Calculated properties

[HISS] orthorhombic Sr5MgZn2 (Fmmm, orthorhombic): density of electronic states g(E) within roughly 0.4 eV on either side of the Fermi level = 0.912 states/eV per atom
[r²SCAN] Mn2Fe3Ni3 (P4mm): density of electronic states g(E) within roughly 0.4 eV on either side of the Fermi level = 0.625 states/eV per atom, spin polarization P close to the Fermi level = -48.80 %, largest on-site spin moment = 3.645 Bohr magnetons
[r²SCAN] hexagonal ordered SrGa1.5Al0.5 (P-6m2, hexagonal): density of electronic states g(E) within roughly 0.4 eV on either side of the Fermi level = 0.397 states/eV per atom
[GGA-PBEsol] orthorhombic FeAg6Cu2 (Fmmm, orthorhombic): density of electronic states g(E) within roughly 0.4 eV on either side of the Fermi level = 0.642 states/eV per atom, spin polarization P close to the Fermi level = -58.19 %, largest on-site spin moment = 2.895 Bohr magnetons